First-principles data

With HSE06 with spin-orbit coupling where it matters, at 300 K, we obtain for sillenite-type TiBi$_{12}$O$_{20}$ (carriers: electrons) a m*$_{DOS}$,e (HSE06) of 1.66 m_e.